First-principles data

compound; system; functional; carbon 2p content of the orbital containing the added electron in the relaxed negative ion [%]; oxygen 2p content of the orbital containing the added electron in the relaxed negative ion [%]; fluorine 2p content of the orbital containing the added electron in the relaxed negative ion [%]; root-mean-square orbital radius r_rms of the excess electron (relaxed anion) [Å]
gaseous InCl2(hfac); name: dichloro(hexafluoroacetylacetonato)indium; ωB97M-V//ωB97X-D3(BJ); 64; 27; 4; 1.9